Calculated properties

Compound	Symmetry	Case	Method	Remark	E_form [eV]
TiBaO3	Pm	neutral Ba-site vacancy (V_Ba), 30-atom supercell at -1% equibiaxial strain parallel to (001), pure elements as reservoirs	DFT (PBEsol)	-	8.90
Ni4AlLiSe8	I-4m2	neutral antisite Se on the Ni sublattice (Se_Ni), 28-site supercell, all Δμ = 0 relative to the elemental phases	AM05	doubtful: it includes the strain energy of another functional's geometry	1.39
MgCd2S3	P3m1	neutral S-site vacancy (V_S) (next to 1 Cd and 3 Mg), 24-site supercell, all Δμ = 0 relative to the elemental phases	PET-OMat-S (machine-learned potential)	-	3.55
YLiS2	R-3m	neutral interstitial Y (Y_i), 28-site supercell, all Δμ = 0 relative to the elemental phases	DFT (PBEsol)	-	-0.86
Pt3SSe5	P3m1	neutral Se-site vacancy (V_Se) (site 1 of 5), 36-site supercell, all Δμ = 0 relative to the elemental phases	optB88-vdW	doubtful: it includes the strain energy of another functional's geometry	1.63
Al3ScO6	P-3m1	neutral antisite Al on the Sc sublattice (Al_Sc), 40-site supercell, all Δμ = 0 relative to the elemental phases	DFT (PBEsol)	-	1.42
AlGa2As3	P3m1	neutral As-site vacancy (V_As) (next to 1 Al and 3 Ga), 24-site supercell, all Δμ = 0 relative to the elemental phases	RPBE+D3	doubtful: it includes the strain energy of another functional's geometry	3.21
AlCuTa	Amm2	neutral Al-site vacancy (V_Al) (next to 2 Al, 4 Cu and 6 Ta), 36-site supercell, all Δμ = 0 relative to the elemental phases	DFT (PBEsol)	-	3.22
GeSi11	Cm	neutral Si-site vacancy (V_Si) (site 11 of 11), Ge-rich limit, 36-atom supercell	DFT (LDA)	doubtful: it includes the strain energy of another functional's geometry	3.37
Cu7InO4	C2/m	neutral Cu-site vacancy (V_Cu) (site 4 of 4), 24-site supercell, all Δμ = 0 relative to the elemental phases	RPBE	doubtful: it includes the strain energy of another functional's geometry	-0.36
rock-salt RbH	Fm-3m	neutral H vacancy, 32-atom cell, H-rich	DFT (PBEsol)	-	0.93
ordered Si0.5Ge0.5	C2/m	neutral H at an interstitial site (H_i), Si-rich limit, 36-atom supercell	SevenNet-0 (machine-learned potential)	-	0.68
ordered Sn0.5Si0.5HfO4	Imm2	neutral Hf-site vacancy (V_Hf) (site 1 of 2), 24-site supercell, all Δμ = 0 relative to the elemental phases	MACE-MPA-0 (machine-learned potential)	-	15.77
ordered In0.5Ga0.5S	R3m	neutral S-site vacancy (V_S) (next to 3 Ga), 28-site supercell, all Δμ = 0 relative to the elemental phases	PBE+D3(BJ)	-	3.24
NiCo3Si8	I4/mmm	neutral interstitial Co (Co_i), 24-site supercell, all Δμ = 0 relative to the elemental phases	revPBE	doubtful: it includes the strain energy of another functional's geometry	0.02
Sc3YB8	P6/mmm	neutral C at an interstitial site (C_i), 24-site supercell, all Δμ = 0 relative to the elemental phases	DFT (r2SCAN)	-	2.45
BiCuSCl2	Cmcm	neutral antisite Bi on the S sublattice (Bi_S), 30-site supercell, all Δμ = 0 relative to the elemental phases	DFT (LDA)	-	2.13
Sr2PbO4-type SnCd2O4	-	neutral antisite Sn on the Cd sublattice (Sn_Cd), 28-site supercell, all Δμ = 0 relative to the elemental phases	vdW-DF-cx	doubtful: it includes the strain energy of another functional's geometry	0.29
SnS2	Fd-3m	neutral S vacancy, 24-atom cell, S-rich	PBE+D3(BJ)	doubtful: it includes the strain energy of another functional's geometry	1.74
GaAl2AsSb2	Cm	neutral Sb vacancy, 30-atom cell, from the pure elements	DFT (PBEsol)	doubtful	3.01
InAgS2	Fdd2	neutral interstitial In (In_i), 32-atom supercell at -1% equibiaxial strain parallel to (110), pure elements as reservoirs	optB88-vdW	doubtful: it includes the strain energy of another functional's geometry	2.39
CaMgSi	Pnma	neutral Si vacancy, 24-atom cell, from the pure elements	DFT (PBEsol)	-	2.17
TaPt3S2Se6	Pm	neutral Pt vacancy (next to 2 S, 4 Se and 2 Ta), 36-atom cell, from the pure elements	PET-MAD-S 1.6 (machine-learned potential)	doubtful: it includes the strain energy of another functional's geometry	2.29
InGaZnO4	R3m	neutral Zn vacancy, 28-atom cell, from the pure elements	DFT (PBEsol)	-	6.06